Computed values

Calculations on iron indium germanide (Fe$_{3}$InGe$_{2}$) [P6/mmm] with r2SCAN meta-GGA yield a bulk modulus B$_{0}$ of 117 GPa.
With r2SCAN meta-GGA, we obtain for thulium vanadium oxide (TmVO$_{3}$) [Pnma] a bulk modulus B$_{0}$ of 207 GPa.
Calculations on AgMnBr4 [P21/c] with r²SCAN+rVV10 yield a bulk modulus B$_{0}$ of 22 GPa.
Calculations on iron titanium oxide (Fe$_{7}$Ti$_{3}$O$_{15}$) [Cc] with r2SCAN meta-GGA yield a bulk modulus B$_{0}$ of 199 GPa.
Calculations on Sr3InP3 [Pnma] with r²SCAN+rVV10 yield a bulk modulus B$_{0}$ of 46 GPa.
Calculations on strontium phosphide (SrP$_{3}$) [C2/m] with r²SCAN+rVV10 yield a bulk modulus B$_{0}$ of 54 GPa.
With r²SCAN+rVV10, we obtain for NbPdTe2 [P21/c] a bulk modulus B$_{0}$ of 42 GPa.
Calculations on intermetallic MgAl$_{8}$ [I4/mmm] with r²SCAN+rVV10 yield a bulk modulus B$_{0}$ of 84 GPa.